gas-phase abstraction Ru(EtCp)2 + OH → Ru(cyclo[C(CHCH3)CHCHCHCH])(EtCp) + H2O
functional: ωB97X-D3(BJ)
Hirshfeld charge on the Ru in the first product: 0.30 e
O-H distance (new bond in the second product): 0.96 Å
O-H Mayer bond order (new bond in the second product): 1.00
Hirshfeld charge on the O in the second product: -0.33 e

gas-phase abstraction Ru(PhEt)(chd) + H → Ru(cyclo[CH2CHCHCHCHCH])(PhEt) + H2, PhEt: ethylbenzene, chd: 1,3-cyclohexadiene
functional: ωB97X-D3(BJ)
Hirshfeld charge on the Ru in the first product: 0.29 e
H-H distance (new bond in the second product): 0.76 Å
H-H Mayer bond order (new bond in the second product): 1.00

gas-phase abstraction Ru(PhEt)(chd) + OH → Ru(cyclo[C(CH2CH2)CHCHCHCHCH])(chd) + H2O, PhEt: ethylbenzene, chd: 1,3-cyclohexadiene
functional: ωB97X-D3(BJ)
Hirshfeld charge on the Ru in the first product: 0.32 e
O-H distance (new bond in the second product): 0.96 Å
O-H Mayer bond order (new bond in the second product): 1.00
Hirshfeld charge on the O in the second product: -0.33 e

the gas-phase abstraction Ru(dmbd)(CO)3 + Cl → Ru(CH3C(CH2)C(CH2)CH2)(CO)3 + HCl, dmbd: 2,3-dimethylbutadiene
functional: ωB97X-D3(BJ)
Hirshfeld charge on the Ru in the first product: 0.29 e
Cl-H distance (new bond in the second product): 1.28 Å
Cl-H Mayer bond order (new bond in the second product): 0.99
Hirshfeld charge on the Cl in the second product: -0.13 e

vapor-phase conversion of RuF₅ and SiH₃ into RuF₄ and SiH₃F by an abstraction mechanism
functional: ωB97X-D3(BJ)
Hirshfeld charge on the Ru in the first product: 0.99 e
Si-F distance (new bond in the second product): 1.61 Å
Si-F Mayer bond order (new bond in the second product): 1.06
Hirshfeld charge on the Si in the second product: 0.43 e

gas-phase abstraction Ru(C2H5)Cp(CO)2 + H → Ru(C2H4)Cp(CO)2 + H2
functional: ωB97X-D3(BJ)
Hirshfeld charge on the Ru in the first product: 0.32 e
H-H distance (new bond in the second product): 0.76 Å
H-H Mayer bond order (new bond in the second product): 1.00

gas-phase abstraction Ru(PhEt)(chd) + H → Ru(cyclo[C(CH2CH2)CHCHCHCHCH])(chd) + H2, PhEt: ethylbenzene, chd: 1,3-cyclohexadiene
functional: ωB97X-D3(BJ)
Hirshfeld charge on the Ru in the first product: 0.32 e
H-H distance (new bond in the second product): 0.76 Å
H-H Mayer bond order (new bond in the second product): 1.00

gas-phase abstraction Ru(EtCp)(dmpd) + CH3 → Ru(cyclo[C(CHCH3)CHCHCHCH])(dmpd) + CH4, dmpd: 2,4-dimethylpentadienyl
functional: ωB97X-D3(BJ)
Hirshfeld charge on the Ru in the first product: 0.34 e
C-H distance (new bond in the second product): 1.10 Å
C-H Mayer bond order (new bond in the second product): 1.00
Hirshfeld charge on the C in the second product: -0.17 e

vapor-phase conversion of RuCl₂(CO)₃ and SiH₃ into RuCl(CO)₃ and SiH₃Cl by an abstraction mechanism
functional: ωB97X-D3(BJ)
Hirshfeld charge on the Ru in the first product: 0.29 e
Si-Cl distance (new bond in the second product): 2.05 Å
Si-Cl Mayer bond order (new bond in the second product): 1.13
Hirshfeld charge on the Si in the second product: 0.34 e